Crystal & Symmetry & Case & Method & Result & experiment \\
\hline
GaAg$_2$Tb & Fm$\bar{3}$m & -1.6% [001] uniaxial strain & DFT-PBEsol & volume 19 Å³ per atom & - \\
NiO & R-3m & - & DFT-PBEsol & largest spin moment on one atom 1.316 μB & ordered moment = 2 μB (rhombohedral, for Ni, neutron diffraction) \\
MgKAs & P4/nmm & - & DFT-PBEsol & shear modulus (Hill average) 19.39 GPa; Young's modulus (Hill average) 47.65 GPa; elastic constant C11 70.03 GPa; elastic constant C12 8.12 GPa; elastic constant C13 16.66 GPa & - \\
Nb$_5$TaC$_6$ & P$\bar{6}$ & constrained to the TaNb$_5$N$_6$ lattice & DFT-PBE & density of states within about 0.4 eV of the Fermi level 0.572 states/eV per atom & - \\
PbCaZrSnO6 & F-43m & - & SevenNet-0 (machine-learned potential) & volume 14 Å³ per atom & - \\
Li2CdSiTe4 & I-4 & - & DFT-r2SCAN & computed smallest direct gap 2.114 eV & - \\
WTaS$_4$ & - & two-dimensional structure & PET-OMAD-S (machine-learned potential) & formation energy -1.0 eV per atom & - \\
MgTi2P2Cl2 & Cm & - & vdW-DF-cx+U & computed band gap 0.0 eV & - \\